First-principles data

r²SCAN+U+rVV10 predicts that CoAl₂Cl₈ (cobalt(II) tetrachloroaluminate) in C2/c, #15 has a field gradient Vzz (Co) of 8.42 ×10²¹ V/m², a field gradient's asymmetry (Co) of 0.26, a quadrupole coupling size (Co) of 85.5 MHz, a highest NQR line (Co) of 18.2 MHz, a field gradient Vzz (Al) of -1.75 ×10²¹ V/m² and a field gradient's asymmetry (Al) of 0.51.